{"compound": "(101̄0) trigonal MgCd₂Se₃ surface", "space_group": "P3̄m1, no. 164", "system": "13.7 Å slab", "method": "LDA", "electron affinity (EA) [eV]": 5.41}
{"compound": "Cu2ZnSiS3Se", "space_group": "Cm", "system": "(010) surface, 7.4 Å film", "method": "PBEsol", "electron affinity (EA) [eV]": 3.95}
{"compound": "CaPb₂O₂Cl₂", "system": "In_Pb defect in a sheet, 1-in-10 replacement", "method": "r²SCAN", "remark": "doubtful", "electron affinity (EA) [eV]": 4.03}
{"compound": "(100) orthorhombic SnPtO₄ surface", "space_group": "Cmmm, no. 65", "system": "6.5 Å slab", "method": "rSCAN", "electron affinity (EA) [eV]": 6.32}
{"compound": "In₄Se₃S", "system": "neutral V_Se defect (site 3 of 6) in a sheet, 32 atoms per supercell", "method": "PBEsol", "remark": "doubtful", "electron affinity (EA) [eV]": 4.82}
{"compound": "(112̄0) rhombohedral SrNiF₆ surface", "space_group": "R3̄m, no. 166", "system": "3.6 Å slab", "method": "r²SCAN", "electron affinity (EA) [eV]": 6.92}
{"compound": "monoclinic InGa₅Se₅S", "space_group": "Cm, no. 8", "system": "2D sheet, 2 monolayers", "method": "LDA", "remark": "doubtful", "electron affinity (EA) [eV]": 4.20}
{"compound": "(110) monoclinic CaZnP surface", "space_group": "C2/m, no. 12", "system": "7.4 Å slab", "method": "BEEF-vdW", "electron affinity (EA) [eV]": 3.94}
{"compound": "Mg2Cd2STe3", "space_group": "Cm", "system": "(010) surface, 11.1 Å film", "method": "r²SCAN", "electron affinity (EA) [eV]": 3.54}
{"compound": "(112̄0) rhombohedral Sr₂SbBr surface", "space_group": "R3̄m, no. 166", "system": "4.7 Å slab", "method": "HSE06", "electron affinity (EA) [eV]": 2.41}
{"compound": "α-TeO2", "space_group": "P41212", "system": "(101) surface, 4.1 Å film", "method": "PBEsol", "electron affinity (EA) [eV]": 3.66}
{"compound": "(110) orthorhombic Al₃PAs₂ surface", "space_group": "Cmc2₁, no. 36", "system": "11.9 Å slab", "method": "TASK", "electron affinity (EA) [eV]": 3.26}